Calculated properties

Formula, Space group, System, Functional, Remark, Result
GaBAs2, Fmm2, "neutral antisite As on the Ga sublattice (As_Ga) (site 2 of 2), supercell size: 32 atoms, reference: pure elements", SCAN, doubtful: it includes the strain energy of another functional's geometry, formation energy 1.93 eV
(100) PdNiAu6 surface, I4/mmm, film thickness 4.0 Å, DFT-PBEsol, -, mean distance to the nearest neighbour 2.686 Å; distance between the film's outermost nuclei 2.298 Å; shortest distance between two atoms 2.591 Å
NaCd2InS4, I-42m, "(100) surface, 15.1 Å film", DFT (LDA), -, electron affinity 4.72 eV
AlIn8As9, Cm, pair arrangement: intermediate, WC, -, calculated gap between filled and empty levels 0.000 eV
Hf2Zr2VSe10, C2/m, "sheet, 1 layer", PET-OMat-S (machine-learned potential), doubtful: it includes the strain energy of another functional's geometry, formation energy -1.19 eV/atom
Nb2AlC MAX phase, P63/mmc, -, BEEF-vdW, -, density of states within about 0.4 eV of the Fermi level 0.383 states/eV per atom
Sc2Rh5ZnB2, P4/mbm, -, DFT-PBEsol, -, density of states within about 0.4 eV of the Fermi level 0.361 states/eV per atom
Ba3NiO4, R-3c, -, revPBE0, -, calculated widest gap near the Fermi level 4.377 eV; calculated gap between filled and empty levels 4.377 eV; largest spin moment on one atom 1.538 μB